DFT-PBEsol run on Ge (germanium), Co_Ge, charge state q = 0, spin S = 1/2 (remark: from a small supercell, whose images affect the defect strongly; the host's gap nearly or wholly closes in this functional; sensitive to a small gap between the defect's levels) finished: on-site force constant of Co (softest direction) = 12.6 eV/Å², on-site force constant of Co (intermediate direction) = 12.6 eV/Å², on-site force constant of Co (stiffest direction) = 13.9 eV/Å²
DFT-r2SCAN run on GaN (gallium(III) nitride), Co_Ga, charge state +2 finished: on-site force constant of Co (softest direction) = 23.9 eV/Å², on-site force constant of Co (intermediate direction) = 24.4 eV/Å², on-site force constant of Co (stiffest direction) = 24.4 eV/Å²
DFT-PBEsol run on zinc-blende silicon carbide, Co_Si, charge state q = 0, spin S = 1/2 (remark: rough, as its spin state depends on the k-points; rough, as an atom is too loosely held to be harmonic) finished: on-site force constant of Co (softest direction) = 17.7 eV/Å², on-site force constant of Co (intermediate direction) = 17.8 eV/Å², on-site force constant of Co (stiffest direction) = 17.8 eV/Å²